Computed values

cubic diamond (C), Ca(C), electrically neutral by PBEsol (remark: rough, as its electronic state depends on the k-points; the force constants are rough; sensitive to a small gap between the defect's levels) → stretching force constant between Ca and C (the 2 nearest C) 25.0 eV/Å², stretching force constant between Ca and C (the 3rd to 4th nearest C) 19.1 eV/Å²